DFT results

ZrGe2 (Cmcm) / r²SCAN / shear modulus: 79 GPa / Young's modulus: 193 GPa
murdochite-type Ni$_{6}$MnO$_{8}$ / r2SCAN+U / shear modulus: 96 GPa / Young's modulus: 245 GPa
CaIrO3 (Cmcm) / r²SCAN / shear modulus: 82 GPa / Young's modulus: 214 GPa
WTc$_{2}$Si (Fm$\bar{3}$m) / r²SCAN / shear modulus: 124 GPa / Young's modulus: 329 GPa
Sr3Bi2Se6 (R-3m) / r2SCAN+rVV10 / shear modulus: 24 GPa / Young's modulus: 60 GPa
YTa$_{7}$O$_{19}$ (P$\bar{6}$c2) / r²SCAN / shear modulus: 57 GPa / Young's modulus: 156 GPa
TiWN$_{2}$ (Pnma) / r²SCAN / shear modulus: 162 GPa / Young's modulus: 415 GPa
MoCoP$_{2}$ (P6$_{3}$/mmc) / r²SCAN / shear modulus: 131 GPa / Young's modulus: 328 GPa
Sr2ScRuO6 (#12) / r²SCAN / shear modulus: 68 GPa / Young's modulus: 179 GPa
YHfZr$_{2}$N$_{4}$ (Cmmm) / r²SCAN / shear modulus: 164 GPa / Young's modulus: 401 GPa
CuTe$_{2}$ (Pa$\bar{3}$) / r²SCAN / shear modulus: 23 GPa / Young's modulus: 60 GPa
Rb$_{2}$CrS$_{3}$ (C2/c) / r2SCAN+rVV10 / shear modulus: 13 GPa / Young's modulus: 33 GPa